amorphous In-Ga-Zn oxide (In:Ga:Zn = 1:3:6), O atom (bonded to 1 In, 2 Ga and 1 Zn; 2.86 Å from the defect) at interstitial H (charge -1; as a hydroxyl; nearest metals Ga at 2.5 Å, Zn at 2.7 Å, Ga at 2.8 Å, Zn at 2.9 Å and In at 2.9 Å)
functional: LAK on r2SCAN geometries
remark: such values missed their lab check; a learned potential made the glass; metals trap two of the electrons, and in HSE06 such forms are almost never as stable as charge +1; includes a lasting rearrangement of the glass
¹⁷O quadrupole coupling constant (C_Q): -1.36 MHz

amorphous GaZnO_x (Ga/Zn = 1/5), O atom (bonded to 1 Ga and 3 Zn; 3.56 Å from the defect) at interstitial H (charge +1; as a hydroxyl; nearest metals Zn at 2.3 Å, Zn at 2.3 Å, Zn at 2.4 Å, Zn at 2.6 Å and Zn at 2.9 Å)
functional: HSE06 on r2SCAN geometries
remark: such values missed their lab check; a learned potential made the glass
¹⁷O quadrupole coupling constant (C_Q): -1.69 MHz

amorphous InZnO_x (In/Zn = 5/1), O atom (bonded to 4 In; 2.75 Å from the defect) at an O vacancy (charge +2; the missing O was bonded to 2 In and 1 Zn; nearest metals Zn at 2.3 Å, In at 2.5 Å, In at 2.9 Å, Zn at 3.2 Å and In at 3.2 Å)
functional: r2SCAN
remark: such values missed their lab check; a learned potential made the glass
¹⁷O quadrupole coupling constant (C_Q): 3.55 MHz
η_Q: 0.89

In-Ga-Zn oxide (amorphous, 2:1:3 metal atomic ratio), O atom (bonded to 4 Zn; 3.06 Å from the defect) at an O vacancy (charge 0; the missing O was bonded to 1 Ga and 3 Zn; nearest metals Ga at 1.6 Å, Zn at 1.7 Å, Zn at 1.9 Å, Zn at 2.4 Å and Zn at 3.4 Å)
functional: r2SCAN
remark: such values missed their lab check; a learned potential made the glass
¹⁷O quadrupole coupling constant (C_Q): -2.52 MHz
η_Q: 0.69

amorphous In-Ga-Zn oxide (In:Ga:Zn = 1:1:2), O atom (bonded to 1 In and 3 Zn; 3.10 Å from the defect) at an O vacancy (charge +2; the missing O was bonded to 2 In and 2 Zn; nearest metals Zn at 2.3 Å, In at 2.3 Å, In at 2.4 Å, Zn at 2.9 Å and Zn at 3.2 Å)
functional: r2SCAN
remark: such values missed their lab check; a learned potential made the glass; includes a lasting rearrangement of the glass
¹⁷O quadrupole coupling constant (C_Q): 2.77 MHz
η_Q: 0.64

amorphous GaZnO_x (Ga/Zn = 2/1), O atom (bonded to 2 Ga and 1 Zn at 1.83 to 1.93 Å) (the higher in coupling of 2 such), sample 8, generated by quenching, no defect introduced
functional: LAK on r2SCAN geometries
remark: such values missed their lab check; a learned potential made the glass
¹⁷O quadrupole coupling constant (C_Q): 4.84 MHz

amorphous In-Ga-Zn oxide (In:Ga:Zn = 1:3:2), O atom (bonded to 2 Ga and 1 Zn; 3.95 Å from the defect) at interstitial H (charge +1; as a hydroxyl; nearest metals Zn at 2.3 Å, In at 2.6 Å, Ga at 2.8 Å, Zn at 2.9 Å and Ga at 2.9 Å)
functional: LAK on r2SCAN geometries
remark: such values missed their lab check; a learned potential made the glass; includes a lasting rearrangement of the glass
¹⁷O quadrupole coupling constant (C_Q): -2.81 MHz

In-Ga-Zn oxide (amorphous, 2:3:1 metal atomic ratio), O atom (bonded to 2 In and 2 Ga; to 3 In and 1 Ga without the defect; 2.98 Å from the defect) at an O vacancy with one H 2.9 Å away (charge -1; as H on metal; the missing O was bonded to 2 In and 2 Ga; the metals nearest to the vacant site are Zn at 0.9 Å, In at 2.2 Å, In at 2.4 Å, Ga at 2.6 Å and Zn at 3.4 Å)
functional: HSE06 on r2SCAN geometries
remark: such values missed their lab check; a learned potential made the glass; metals trap two of the electrons, and in HSE06 such forms are almost never as stable as charge +1
¹⁷O quadrupole coupling constant (C_Q): 2.82 MHz